At the rev-vdW-DF2 level, an adlayer of CN on Al/Cu-terminated η2-CuAl(001) (axes b < c < a) (in-plane cell area 1.23 nm²) (remark: not checked against measurements; the surface itself rearranges) shows a mean formation energy per adsorbate (5.7 per nm², against CH4(g), NH3(g) and H2(g)) of 2.23 eV.